First-principles data

compound & case & theory & net spin within the atom's Voronoi cell [electrons] \\
\hline
monoclinic hafnium oxide & Ba substituting for Hf next to W substituting for Hf, charge -1, spin 1/2, about C1 symmetry, nucleus: Hf with 7 O at 2.06 to 2.23 Å, 3.85 Å from the atom with the most spin & PBEsol on HSE06 geometries & 0.012 \\